Simulation summary

With rev-vdW-DF2, we obtain for gaseous Ga2(tmeda)(Me)6 (from the crystal with space group P21/c, 2 formula units per primitive cell) a lowest harmonic wavenumber of 11 cm-1.

With rev-vdW-DF2, we obtain for gaseous In2(mmp)2(Me)4 (from the crystal structure (P21/c, Z = 2, primitive cell)) a lowest harmonic wavenumber of 23 cm-1.

Calculations on gaseous Sn(C6H11S)4 (C6H11S has SMILES [S-]C1CCCCC1) (from the crystal structure (P42/n, Z = 2, primitive cell)) with rev-vdW-DF2 yield a lowest harmonic wavenumber of 11 cm-1.

Calculations on gaseous Pt(C9H5F5NO)2 (C9H5F5NO has SMILES [O-]C(=Cc1ccccn1)C(F)(F)C(F)(F)F) (from the crystal with space group P21/c, 2 formula units per primitive cell, hypothetical packing copied from the Pd analogue) with rev-vdW-DF2 yield a lowest harmonic wavenumber of 14 cm-1.